DFT results

Crystal & Space group & System & Theory & Remark & ¹⁷⁷Hf isotropic hyperfine parameter a$_{iso}$ [MHz] & Dipolar ¹⁷⁷Hf hyperfine coupling constant T (A∥ = a$_{iso}$ + 2T) [MHz] \\
\hline
o-HfO$_{2}$ & Pca2$_{1}$ & Si$_\text{Hf}$-O$_\text{i}$, charge +1, spin 1/2, about C1 symmetry, nucleus: Hf with 7 O at 2.02 to 2.26 Å, 3.11 Å from the atom with the most spin & DFT-HSE06 & the electron may be partly the host's own; the isotropic part lacks core polarization & 15.9 & 4.55 \\